## hcp platinum (space group P63/mmc)
SevenNet-0 (machine-learned potential) results
lowest optical phonon frequency at Γ (imaginary shown as negative): 56.02 cm^-1

## Sr2IrNiO6 (space group I4/m)
r²SCAN results
lowest optical phonon frequency at Γ (imaginary shown as negative): 34.75 cm^-1